GGA-PBEsol predicts that ordered AlAs$_{0.25}$Sb$_{0.75}$ (space group Amm2) has a calculated smallest direct gap of 0.430 eV. r²SCAN gives ordered Ge$_{0.2}$Si$_{0.8}$C (space group I-4m2) (remark: doubtful) a mean electron mass of 0.29 m_e. GGA-PBEsol predicts that YAgSeS (space group P3m1) (-0.5% biaxial strain in the (0001) plane) has a lowest optical phonon at the zone centre (negative if imaginary) of 15.53 cm⁻¹, a mean electronic relative permittivity of 8.118, a long-wavelength refractive index (mean over directions) of 2.849 and a birefringence (extraordinary less ordinary index) of -0.035. HSE predicts that ScZrIr$_{2}$ (space group Cmmm) has a density of states within about 0.2 eV of the Fermi level of 0.308 states/eV per atom and a mean Fermi velocity of 7.443 10⁵ m/s. r²SCAN gives Rb$_{2}$RuO$_{2}$Cl$_{4}$ (space group I4/mmm) (remark: doubtful: two programs disagree under PBEsol) a lowest optical phonon at the zone centre (negative if imaginary) of -128.4 cm⁻¹. GGA-PBEsol predicts that ScAsS (space group P4/nmm) has an energy of formation of -1.43 eV/atom. GGA-PBEsol gives AgRuGa (space group Pmmm) an energy of formation of 0.16 eV/atom. r²SCAN predicts that Ti$_{5}$Ag$_{3}$ (space group P-4m2) has a volume of 16.9 Å³/atom. SevenNet-0 (machine-learned potential) gives Zr$_{2}$N (space group P4$_{2}$/mnm) a volume of 16.4 Å³/atom. vdW-DF2 predicts that LiLa2C3O9F (space group P-6m2) has an energy of formation of -2.58 eV/atom. HLE16 gives K$_{2}$Tl$_{3}$InI$_{6}$ (space group C2) a mean electronic relative permittivity of 3.361 and a long-wavelength refractive index (mean over directions) of 1.833. PET-OMat-S (machine-learned potential) gives HfZr$_{2}$Cu (space group P4/mmm) (biaxially strained by -0.8% in the (001) plane) a lowest optical phonon at the zone centre (negative if imaginary) of 95.81 cm⁻¹.